Simulation summary

RPBE-D3//r²SCAN+rVV10 predicts that SiH2Cl2(ads) on a-InGaZnO4, OH site density 6.9 /nm² (coverage 0.86 per nm², intact) (remark: not checked against measurements; one small patch, and a learned potential made the glass; the surface is metastable, as it has a lower form; at best metastable, as a reacted form is lower in r2SCAN+rVV10) has an adsorption energy E_ads (negative = exothermic) of -0.74 eV. r²SCAN + harmonic transition-state theory gives near-interface regular oxygen atom, a-SiO2 on a-InGaZnO4, model no. 2 (5.7 Å into the amorphous SiO2 from interface 2, total charge +1, reaction: O-H → H on another O, sought towards the channel's middle) (remark: one path at one site in one model; only H's modes are counted, with one too many at the saddle; no tunnelling; not checked against measurements) a kr,H/kr,D at 125 °C of 1.9 and a kr,H/kr,D at 400 °C of 1.4. DFT (r2SCAN) gives the bound H–vacancy pair, with the vacancy on the Al site, in trinickel aluminide (Pm-3m) (H next to 5 Ni, one Ni atom moved from its own site to a site of Al, including the vacancy's formation, H taken from H2 gas, removed Al referred to the pure element) (remark: not checked against measurements; run without spin, though r2SCAN would give the crystal moments; run without spin, though it lies lower with spin) a solution energy without ZPE correction of 3.23 eV and a dissolution energy including zero-point vibrational energy of 3.25 eV. r²SCAN+rVV10 gives a Si atom (in a molecule with no bond to the surface; bonded to 4 O) of intact adsorbed Si(OEt)4 on amorphous SiO2 with a surface Si-CH3 density of 4.1 nm⁻² (coverage 0.69 per nm²) (remark: one small patch, and a learned potential made the glass) a length of the shortest silicon–oxygen bond of 1.62 angstrom, a maximum bond distance r_max(Si–O) of 1.63 angstrom and a height relative to the topmost heavy atom of the surface before adsorption of 1.4 angstrom. scalar-relativistic MP2 gives an isolated pair of neutral H and P atoms (lowest electronic state found, head-on collision, by centre-of-mass energy) (remark: not checked against measurements) a minimum internuclear distance at a collision energy of 1000 eV of 0.1138 angstrom and a minimum internuclear distance at a collision energy of 3000 eV of 0.0518 angstrom. hybrid DFT (HSE06) predicts that Ti_{Hf} in hafnium oxide (Pca2_1) (net spin 2 μB at charge +2 and 1 μB at charge +1) (remark: the same atoms are lower as another defect; such energies were too low in their lab check) has a vertical emission energy for radiative capture of an electron by the defect in charge state +2 of 4.35 eV and a Franck-Condon photoionization energy for hole release from charge +2 of 1.73 eV. BEEF-vdW on rescaled rev-vdW-DF2 geometries gives CuAl2(001) (θ phase, Al termination) with Ga on one top-plane Al site (remark: the same calculation in rev-vdW-DF2 missed its lab check on pure metals; run without spin, though it may be magnetic) a Ga-on-Al defect formation energy E_f (chemical potentials: gas-phase GaH3 − 3/2 H2 for Ga, elemental solid for Al) of -1.56 eV and a segregation energy relative to the equivalent site 4.7 Å below the surface (negative if this site is favored) of -0.41 eV. DFT (r2SCAN) gives Mo on Ge's site in diamond-cubic Ge (Fd-3m) (net spin 2 μB at charge 0 and 1 μB at charge -1) (remark: the spin is unsure; one charge would lose its carrier to a band; such values missed their lab check) a lattice relaxation energy in charge state 0, starting from the relaxed structure of charge state -1 of 0.06 eV, a dimensionless Huang–Rhys coupling constant S for the defect relaxing in charge state 0 from its charge -1 geometry of 3.2, an effective vibrational energy ħΩ of the charge 0 state along the 0/-1 configuration coordinate of 20 meV, a lattice relaxation energy in charge state -1, starting from the relaxed structure of charge state 0 of 0.06 eV, a dimensionless Huang–Rhys coupling constant S for the defect relaxing in charge state -1 from its charge 0 geometry of 3.1 and an effective vibrational energy ħΩ of the charge -1 state along the 0/-1 configuration coordinate of 20 meV. hybrid DFT (HSE06) predicts that interstitial Ta in HfZrO4 (Cmmm) (remark: a lower state may be missing; an unsure finite-size correction; a charge may not be stable; this method missed its lab check on levels) has a ZPL position for hole capture by a center of charge +4 of 3.29 eV, a Franck–Condon shift for hole capture at charge +4 of 1.11 eV, an avg. phonon energy (h⁺ capture at q = +4) of 73 meV, a HR factor S, lower limit (h⁺ capture, charge state +4) of 15.2, a classical hole capture barrier (q = +4) of 1.08 eV and a vertical emission energy for radiative hole capture by the +4 state of 2.18 eV. r²SCAN on r²SCAN+rVV10 geometries predicts that a surface O atom (bonded to H and 2 Ru; donating an H bond to O; 0.5 Å above the adsorbate-free surface's top heavy atom) beside reacted MeSO3H (split into CH3O3S (on Ru) and H (on O)) on 0.25 ML O(hcp)/Ru(0001)-(2×2) (coverage 0.99 per nm²) (remark: other products may be lower) has a Bader effective charge of oxygen in the ground state of -1.13 e and a Bader charge on core-ionised O, counting the hole's positive charge of -0.78 e. r²SCAN-D4//ωB97X-D3(BJ) predicts that the TaCl4 + rearranged OCH2CF3⁺ + 2e⁻ channel in the electron ionization of gas-phase TaCl4(OCH2CF3) (remark: not checked against measurements) has a thermochemical threshold at 0 K of 11.94 eV. r²SCAN+rVV10 predicts that one He atom in amorphous Al3O3N (at one cell's bottleneck, in a ring of 4 Al, 1 N and 3 O atoms, centred 0.97 Å from the nearest atom of the undisturbed glass, closest contact He to O 1.87 Å) (remark: a learned potential made the glass; bonds of the glass change) has a jump length across the barrier of 3.6 angstrom, a maximum host-atom displacement between the endpoints of the migration step of 0.2 angstrom, an ETS − E(shallower site) for that single hop at coarser settings of 0.91 eV and a diffusion barrier of that individual hop from its more stable site, with coarser settings of 1.63 eV. CCSD(T)//ωB97X-D3(BJ) predicts that Cl⁻ formation from gaseous OsOCl3 by electron-induced ion-pair dissociation, leaving OsOCl2⁺ (remark: not checked against measurements; some of this molecule's thresholds have a large triples correction) has a thermochemical threshold at 0 K of 8.07 eV. transition-state theory on CCSD(T)//PBE0-D3(BJ) gives the gas-phase reaction Ta(NtBu)H(NEtMe)2 → Ta(NtBu)(NEtMe) + HNEtMe (remark: not checked against measurements; the saddle lies below the separated products) a log10 of the high-pressure-limit rate constant in s⁻¹ at 200 °C of -15.9, a log10 of the high-pressure-limit rate constant in s⁻¹ at 300 °C of -9.7 and a log10 of the high-pressure-limit rate constant in s⁻¹ at 400 °C of -5.5. PBE0-D3(BJ)//ωB97X-D3(BJ) predicts that the gas-phase ligand exchange VCl4 + Al(CH3)3 → V(CH3)Cl3 + Al(CH3)2Cl (remark: not checked against measurements; part of the path wasn't followed, so the barrier may be higher) has a transition-state enthalpy at 298 K (relative to the separated reactants, doublet path) of -20.7 kJ/mol. DFT (r2SCAN) gives the O-site N dopant in amorphous InGaZnO (In/Ga/Zn = 2/2/1) (charge 0, with N bonded to Ga at 1.89 Å, Zn at 1.98 Å, In at 2.18 Å) (remark: a learned potential made the glass) a Bader charge on that N atom of -1.15 e. rev-vdW-DF2 predicts that cyclo[C(CH2CH3)CH2CH2CH2CH](ads) on IrAl(110), Al/Ir-terminated has a ΔE_ZPE upon adsorption of -0.01 eV, a q_ads (Bader) of -0.18 e, a work function change upon adsorption at one adsorbate per 1.02 nm² of -1.02 eV and a highest harmonic wavenumber of the adsorbate of 3013 cm^-1. B3LYP-D4/C-PCM with 12 explicit outer waters predicts that [WO2F3(OH)]²⁻ in aqueous solution (octahedral, singlet) has an average tungsten–fluorine bond length of 2.025 angstrom, an average W–O distance to the oxo ligands of 1.768 angstrom, an average W–OH bond length of 1.916 angstrom, a nHB donated to outer-shell waters of 1 and a count of accepted hydrogen bonds from outer-sphere water of 7. DD-r²SCAN predicts that Ir_{Al} in α-alumina (R-3c) (net spin 0 μB at charge 0 and 1 μB at charge -1) (remark: such barriers missed their lab check, and real ones can be far lower) has a Marcus activation energy for electron capture by the defect in charge state 0 of 0.11 eV. DFT (r2SCAN) gives a Zn atom (bonded to 4 O; to 3 O without the defect; 3.25 Å from the defect) at an O vacancy (charge +2; the missing O was bonded to 4 Zn; nearest metals Zn at 1.9 Å, Zn at 2.4 Å, Zn at 2.7 Å, Zn at 2.8 Å and Ga at 3.1 Å) in amorphous Ga-Zn-O with Ga:Zn = 1:5 (remark: not checked against measurements; a learned potential made the glass; includes a lasting rearrangement of the glass; without the cell's charged background, about 0.2 eV higher per unit of positive charge; with the core hole its sign may differ) a Zn 1s binding energy shift in the initial-state approximation, relative to the Zn mean in the pristine film of 0.44 eV and a Zn 1s binding energy shift without final-state effects, relative to the same atom in the absence of the defect of -0.58 eV. r²SCAN+rVV10 predicts that hexagonal wurtzite Al0.67Sc0.33N with 8.33% anion-site P doping (stress-free, one quasi-random Al32Sc16P4N44 cell) has an ECN of P of 4.4 and a mean bond length of phosphorus atoms of 2.393 angstrom. CCSD(T)//ωB97X-D3(BJ) predicts that gaseous CH3C≡CH (name: propyne) has a vertical IE of 10.59 eV and an adiabatic ionisation potential (AIP) of 10.30 eV. ωB97X-D3(BJ) predicts that the prereaction complex for the ligand exchange Al(CH3)2Cl(g) + SiH3N(CH3)2(g) → Al(N(CH3)2)(CH3)Cl(g) + SiH3CH3(g) (singlet) has a S − ΣS(free reactants) at 298 K, 1 bar of -200.7 J/(mol K) and a Hirshfeld group charge Q of the atoms originating from the first reactant of -0.29 e. r²SCAN ΔSCF predicts that an O atom (neighbours Ga at 1.86 Å (which has 5 O), Ga at 1.91 Å (5 O), In at 2.15 Å (5 O)) in amorphous mixed oxide of indium, gallium and zinc in the atomic proportions 2:1:2 (defect-free, quenched sample 1) (remark: not checked against measurements; a learned potential made the glass) has a core-electron binding energy shift ΔCEBE of O 1s from the O mean in the defect-free film of -0.32 eV. hybrid DFT (HSE06) predicts that Ti-substituted wurtzite Al0.67Sc0.33N (cation-site fraction 6.25%) with compensating cation vacancies (cation-site fraction 2.08%) (stress-free, one quasi-random Al28Sc16Ti3N48 cell, single domain) (remark: the same calculation in r2SCAN+rVV10 missed its lab check) has a d33 of 39.9 pm/V, a d31 of -13.2 pm/V, a d15 of -1.1 pm/V and a d33,f (clamped film, along c) of 18.50 pm/V. scalar-relativistic LDA gives the Cl + Zn system (two neutral atoms in free space) (lowest electronic state found, spin-unrestricted) (remark: unlike r2SCAN's) a net number of unpaired spins at a separation of 0.45 Å of 1. hybrid DFT (HSE06) predicts that Cu migration by the interstitial mechanism in rutile GeO2 (P42/mnm) (path: the lowest for long-range travel along one line, charge +2) (remark: the supercell may bias an open shell's anisotropy; not checked against measurements) has a strain derivative of the migration barrier for biaxial strain in the (001) plane (tensile positive) of -30 meV/% and a change in migration barrier per unit tensile strain, uniaxial stress along [100] of -8 meV/%. rev-vdW-DF2 gives the Ti(C2H5)Br3* → TiBr3* + C2H5* reaction on aluminum-terminated γ-TiAl(110) (remark: this method puts whole depositions too far uphill) a ΔEr (each adsorbed species calculated separately) of 0.29 eV. harmonic transition-state theory on r²SCAN+rVV10//rev-vdW-DF2 gives Cl transfer from adsorbed Al(CH3CH(CH2)CH3)3Cl to the Al-terminated Al3Ta(110) surface to leave adsorbed Al(CH3CH(CH2)CH3)3 (remark: the same calculation in rev-vdW-DF2 missed its lab check on barriers) a log10 of the forward rate constant in s⁻¹ at 200 °C of 7.1, a log10 of the forward rate constant in s⁻¹ at 300 °C of 8.2, a log10 of the forward rate constant in s⁻¹ at 400 °C of 8.9 and a log10 kb (s⁻¹ per site, unit coverages) at 300 °C of 9.3. DFT (r2SCAN) predicts that interfacial C in the Cu(111)/TaN(111) coincidence cell (rocksalt TaN terminated by Ta) (one solute atom per 0.72 nm², matched at 13:9 surface cells, rotated by 13.9°, TaN strained by -2.3% and -2.3%) (remark: not checked against measurements; an idealized interface, with no sites tried inside the TaN; the partner has distorted; the conductor would break within itself first) has a ΔEFS of an interstitial solute, bulk Cu site to Cu fracture surface (negative if bound) of -0.33 eV. PBEsol on r²SCAN geometries predicts that interstitial Mo in amorphous Ta75Si25 (relaxed from the largest voids, mean over sites) (remark: not checked against measurements; a learned potential made the glass) has a solution energy with bulk molybdenum as the reference state of 1.11 eV. transition-state theory on ωB97M-V//PBE0-D3(BJ) gives the gas-phase reaction Lu(OtBu)3 → Lu(OH)(OtBu)2 + Me2C=CH2 (remark: not checked against measurements) a log10 of the high-pressure-limit rate constant in s⁻¹ at 200 °C of -17.5, a log10 of the high-pressure-limit rate constant in s⁻¹ at 300 °C of -12.1 and a log10 of the high-pressure-limit rate constant in s⁻¹ at 400 °C of -8.4.